When Nb4Se3S5 [Cm, #8] (Cm-type order, 50% pairs of dissimilar atoms) is calculated with HISS, the calculated electronic band gap is 0.0 eV.
We ran HSE06 on Rh4Y3CeP4 [C2, #5] (ε_biax = -1% in the (001) plane) and found that its calculated electronic band gap is 0.0 eV.
We ran N12-SX on Ag3ClI2 [Imm2, #44] and found that its calculated electronic band gap is 2.2 eV.
When C4H12Br4FeP [F-43m] (at 2 GPa) is calculated with rVV10, the calculated electronic band gap is 0.8 eV.
When Ru2Ir3Cr [Amm2, #38] is calculated with r2SCAN, the calculated electronic band gap is 0.0 eV.
When CuGe2As3 [Imm2, #44] is calculated with HSE06, the calculated electronic band gap is 0.0 eV.
When LiRbH2Br2Cl2 [P1, #1] is calculated with TPSSh, the calculated electronic band gap is 5.5 eV.
When Co4P4Se3S [R3, #146] (with the lattice vectors of Rh4P4Se3S) is calculated with HSE06, the calculated electronic band gap is 1.6 eV.